Crystal  System  Method  Remark  Change in transition-state energy from the clean surface, with both energies relative to the gas [eV]
conversion of surface-bound BH₃ to surface-bound BH₂ and one H adatom on Ru(101̄5) with acac preadsorbed at an areal density of 1.8 nm⁻²  1.69 nm² cell, acac: acetylacetonate  RPBE//rev-vdW-DF2  the barrier may be too high, as the path starts above the reactants' lowest state; the clean surface's cell may differ in width  0.37